DFT results

Compound & Case & Functional & Remark & Segregation energy from its most stable site in bulk Ir (negative if bound) (most stable site) [eV] \\
\hline
Mn at the Σ5 (310)[001] symmetric tilt grain boundary in fcc Ir & 1.07 solute atoms per nm² & r2SCAN & this method missed its lab check; the functionals disagree on the sign & -0.23 \\